First-principles data

DFT (PBE) predicts that neutral hydrogen at an interstitial site (H(i)) in orthorhombic SiC (space group Amm2, #38) (biaxial strain: +3%, strain plane: (001) in the ordered crystal's basis, cell size: 32 atoms, Si-rich chemical potentials) (remark: doubtful: it includes the strain energy of another functional's geometry) has an E_f of 1.20 eV.
rev-vdW-DF2 gives a 2D form of orthorhombic SnGeSeTe (space group Pmc21, #26) (layer count 4) a calculated smallest valence-to-conduction band gap at the same k-point of 0.722 eV.
PBE+D3(BJ) predicts that InGaSe2 (space group P-3m1) has a B0 of 28 GPa.
LDA+U gives the (001) surface of TiGe2O6 (space group C2) (5.9 Å film) (remark: doubtful: it includes the strain energy of another functional's geometry) a surface energy per unit area of 1.64 J m⁻².